thermal ALD of NiSi on Ni/Si-terminated NiSi(111) from Ni(dmap)2, then SiH4, then H2, doses: 10 Pa for 2 s then 100 Pa for 10 s then 100 Pa for 10 s, with 5 s purges, dmap: 1-dimethylamino-2-propoxide
functional: a mean-field microkinetic model on r²SCAN+rVV10//rev-vdW-DF2 (worse than guessing on published processes)
remark: this model missed its lab check; the precursor already loosens a ligand as it lands; the model has no sink for the precursor's carbon, so any that stays limits growth; saturation is unsure, as dense layers rebuild the surface; self-limited growth, off the film's composition, with solid SiO2 favoured
net Ni growth per cycle (400 °C): 0.66 atoms/nm²
net Si growth per cycle (400 °C): 1.3 atoms/nm²

thermal ALD of Ni2Si on Ni-terminated δ-Ni2Si(100) (axes b < a < c) from Ni(iPr-amd)2, then SiH2I2, doses: 10 Pa for 2 s then 100 Pa for 10 s, with 5 s purges, iPr-amd: N,N'-diisopropylacetamidinate
functional: a mean-field microkinetic model on RPBE//rev-vdW-DF2 (worse than guessing on published processes)
remark: this model missed its lab check; growth from the precursor alone may be false; the model has no sink for the precursor's carbon, so any that stays limits growth; some by-products' volatility is assumed; saturation is unsure, as dense layers rebuild the surface; no growth of Ni2Si; that may be false, as this functional puts deposition too far uphill
net Ni growth per cycle (400 °C): 0.00 atoms/nm²
net Si growth per cycle (400 °C): 0.00 atoms/nm²

thermal ALD cycle for NiSi2 on the Si-terminated (111) face of NiSi2 (first half-cycle Ni(Me-amd)2, second half-cycle SiH3CH3), doses: 10 Pa for 2 s then 100 Pa for 10 s, with 5 s purges, Me-amd: N,N'-dimethylacetamidinate
functional: a mean-field microkinetic model on optB88-vdW//rev-vdW-DF2 (worse than guessing on published processes)
remark: this model missed its lab check; growth from the precursor alone may be false; the precursor already loosens a ligand as it lands; the model has no sink for the precursor's carbon, so any that stays limits growth; saturation is unsure, as dense layers rebuild the surface; self-limited growth, off the film's composition, with solid C favoured; the amount may depend on the film's assumed reach
net Ni growth per cycle (400 °C): 23 atoms/nm²
net Si growth per cycle (400 °C): 14 atoms/nm²